Computed values

Calculations on BaSrTi₂O₆ (space group #160) with GGA-PBEsol (remark: doubtful: the cell and its end members may not have kept one structure) yield a formation energy referenced to the R3m phases of BaTiO₃ and SrTiO₃ of 8.823 meV/atom.